DFT results

* wurtzite gallium nitride [P6₃mc, No. 186], (V_N–Hᵢ) defect complex, charge +1, spin 1/2, about Cs symmetry, nucleus: N with 4 Ga at 1.92 to 1.95 Å, 1.92 Å from the atom with the most spin, mean of 4 alike: HSE (remark: this charge is never the stable one) smallest-magnitude principal value of the ¹⁴N hyperfine tensor 16.7 MHz, principal component of A(¹⁴N) with the second-largest magnitude 16.9 MHz, ¹⁴N hyperfine A-tensor eigenvalue with the largest absolute value 24.7 MHz, core-polarization correction to the ¹⁴N Fermi-contact hyperfine coupling -2.30 MHz